Q: What does PBEsol+D3(BJ) give for Rb2Cu2STe in Amm2 (-3% strain applied along the [010] axis)?
A: The computed bandgap energy is 1.42 eV.